Simulation summary

Task: estimate the DFT (r2SCAN) result for an O atom (bonded to 1 In and 3 Zn; to 1 In and 2 Zn without the defect; 3.44 Å from the defect) at interstitial H (charge -1; as a hydroxyl; nearest metals Zn at 2.5 Å, In at 2.6 Å, In at 2.8 Å, Zn at 2.8 Å and In at 3.5 Å) in amorphous oxide of In and Zn in the atomic ratio 1:1 (remark: such values missed their lab check; a learned potential made the glass; it may ionize in a larger cell; metals trap two of the electrons, and in HSE06 such forms are almost never as stable as charge +1; includes a lasting rearrangement of the glass).
Answer: NQCC C_Q for ¹⁷O 3.21 MHz and quadrupolar asymmetry 0.46

Q: What does harmonic transition-state theory on r2SCAN+rVV10//rev-vdW-DF2 give for the conversion of adsorbed Pt(CH3)2(CO)2 and adsorbed oxygen into adsorbed Pt(CH2)(CH3)(CO)2 and adsorbed OH on Pt(111) (remark: the same calculation in rev-vdW-DF2 missed its lab check on barriers; a bond is so stretched that an adsorbate may be little more than its pieces; a ligand is bound by another atom than usual)?
A: The log10 of the reverse reaction rate per site in s⁻¹ at unit coverages and 300 °C is -2.1.

Task: estimate the DFT (r2SCAN) result for a free-standing (001) nanofilm (thickness 0.57 nm) of tetragonal TaP (I4_1md) (4 atomic layers, unlike faces with the top one Ta-terminated, with 9 N atoms/nm² adsorbed in an ordered layer on the top face, 300 K, current along the less conductive in-plane <100> axis) (remark: not checked against measurements).
Answer: width-normalized ballistic conductance 4.98 G₀/nm, Sharvin conductance per unit area 0.677 ×10¹⁵ S/m², ballistic conductance per unit area relative to bulk 13.3 and conductivity relative to bulk at the same constant relaxation time 7.87

Task: estimate the ωB97X-D3(BJ) result for the formation of CpNiH and GeH3CH2CHCH2 from CpNi(allyl) and GeH4 by gas-phase ligand exchange.
Answer: length of the first reactant's nickel–carbon bond undergoing reaction 1.94 Å, Mayer bond index for the Ni-C bond that reacts in the first reactant 1.96, net charge on the Ni atom in reactant 1 by Hirshfeld partitioning 0.10 e, reacting Ge-H bond distance in reactant 2 1.53 Å, BO_Mayer(Ge–H) of the reacting bond in reactant 2 0.96 and q(Ge) (Hirshfeld, second reactant) 0.24 e

Q: What does ωB97M-V/SMD//B3LYP-D4 with 12 explicit outer waters give for [Ru(C2H5O7P2)(OH)(H2O)2](aq) (octahedral, triplet, ligand bound by 1 alcohol O and 2 phosphoryl O, protonated at phosphoryl O ×2; ligand, in any protonation state: 1-hydroxyethane-1,1-diphosphonate)?
A: The intrinsic atomic orbital charge summed over the explicit outer waters is 0.28 e.

Q: What does PBEsol on HSE06 geometries give for rhenium at a substitutional site in diamond (C) (charge +1, spin 1, about Td symmetry, nucleus: C with 3 C at 1.51 Å and 1 Re at 1.85 Å, 1.85 Å from the atom with the most spin, mean of 4 alike)?
A: The isotropic ¹³C hyperfine coupling constant is -10.6 MHz, the axial component b of the carbon-13 hyperfine tensor (A∥ = a + 2b) is -0.01 MHz and the local spin population from Voronoi analysis is 0.042 electrons.

Task: estimate the DFT (r2SCAN) result for Sb substituting for Si at the coincidence interface of tetragonal MoSi2(110) with Ti(0001) (substituting on the most compressed Si site, one solute atom per 0.71 nm², matched at 4:9 surface cells, rotated by 0.1°, Ti strained by 2.8% and 2.5%) (remark: not checked against measurements; an idealized interface, with no sites tried inside the Ti; a lower structure may exist; a lower, rearranged form isn't counted).
Answer: E_seg relative to a substitutional site in bulk MoSi2 (negative if bound) -0.05 eV

Q: What does r2SCAN+rVV10 give for monolayer puckered SnSe (free-standing) containing F_Se (remark: an unsure charge correction; such values missed their lab check)?
A: The double acceptor level (-/2-) above Ev is 1.55 eV, the double acceptor level (-/2-) below Ec is -0.16 eV and the absolute (-1/-2) transition level (vacuum level = 0) is -3.10 eV.

Task: estimate the transition-state theory on PBEsol with r2SCAN+rVV10's prefactor result for a single Mo adatom at a close-packed step of Ag(100) (remark: the same calculation in r2SCAN+rVV10 missed its lab check on barriers; the adatom is metastable, as it's lower once it enters or rearranges the surface; the prefactor is assumed, and may be tenfold off).
Answer: step-edge exchange rate per path for adatom descent at 25 °C 490000 s⁻¹, step-edge exchange rate per path for adatom descent at 100 °C 1.1e+07 s⁻¹, step-edge exchange rate per path for adatom descent at 250 °C 3.8e+08 s⁻¹ and step-edge exchange rate per path for adatom descent at 400 °C 2.7e+09 s⁻¹

Task: estimate the hybrid DFT (HSE06) result for interstitial C in orthorhombic YF3 (Pnma) (remark: a lower state may be missing; the host's gap may be too narrow; the guest may have taken a host atom's site; this method missed its lab check).
Answer: transition level (3-/4-) above Ev 7.77 eV and transition level (3-/4-) below Ec 2.46 eV

Q: What does rev-vdW-DF2 give for BH3* → BH2* + H* on Mo(321) precovered with 6.3 I/nm² (1.11 nm² cell) (remark: this method missed its lab check on clean surfaces' barriers; any barrier to entering the layer is left out)?
A: The saddle-point energy with respect to the gaseous reactant is -2.06 eV.

Task: estimate the G0W0@ωB97X-D3(BJ)//ωB97X-D3(BJ) result for gaseous In(OH)(Me-amd)2 (name: bis(N,N'-dimethylacetamidinato)(hydroxo)indium) (remark: not checked against measurements).
Answer: binding energy of the occupied level numbered 2 from the HOMO, degenerate sets counted once 9.6 eV, binding energy of the occupied level numbered 3 from the HOMO, degenerate sets counted once 9.8 eV, binding energy of the occupied level numbered 4 from the HOMO, degenerate sets counted once 10.1 eV, binding energy of the occupied level numbered 5 from the HOMO, degenerate sets counted once 11.0 eV, binding energy of the occupied level numbered 6 from the HOMO, degenerate sets counted once 11.5 eV and binding energy of the occupied level numbered 7 from the HOMO, degenerate sets counted once 11.9 eV